1. amine-functionalized monoclinic HfO₂(001) bearing 3.8 bridging NH₂ and 3.8 bridging OH groups per square nanometer, O atom (bonded to O, and to Hf of the surface; accepting an H bond from N) of intact adsorbed O3, at a coverage of 0.95/nm²: r²SCAN ΔSCF on r²SCAN+rVV10 geometries (remark: its lab check passed, but had no case like this; the surface is metastable, as it has a lower form; at best metastable, as a reacted form is lower; a bond of the surface opens) O 1s core-level binding energy (CLBE, from the surface's pre-adsorption vacuum level, aligned to one measured peak) 535.81 eV, O 1s core-level shift with respect to the substrate line 1.10 eV, ΔBE_initial(O 1s) vs. substrate peak 0.48 eV, ΔBE_final(O 1s) vs. substrate peak 0.62 eV
2. Sb-site-doped GaSb (F-43m) with 5.5×10²⁰ Si atoms per cm³ (3.12% of that sublattice), neutral dopants in a periodic supercell, lattice constants fixed at the undoped r2SCAN+rVV10 values, without SOC: LAK on r²SCAN geometries (remark: not checked against measurements) doped-to-undoped band velocity ratio at the Fermi surface, corrected for supercell band folding 0.99, band-unfolding weight on the Fermi surface 99 %, silicon admixture in the band at the Fermi energy 1.4 %, fraction of the band on the replaced host atom prior to doping, at the Fermi surface 2.4 %